underdense amorphous InGaZnO4 of density 5.53 g/cm³, O atom (bonded to 4 In; 3.09 Å from the defect) at an O vacancy holding one H (charge -1; as H on metal; the missing O was bonded to 2 In and 1 Ga; nearest metals Ga at 2.0 Å, In at 2.6 Å, In at 2.9 Å, Ga at 2.9 Å and Zn at 3.3 Å); LAK on r2SCAN geometries (remark: such values missed their lab check; a learned potential made the glass; metals trap two of the electrons, and in HSE06 such forms are almost never as stable as charge +1); quadrupole coupling C_Q of ¹⁷O: -2.13 MHz